{"compound": "MnCo₇", "space_group": "Pmm2, No. 25", "method": "PBE", "remark": "doubtful", "ΔH_f [eV per atom]": 0.0}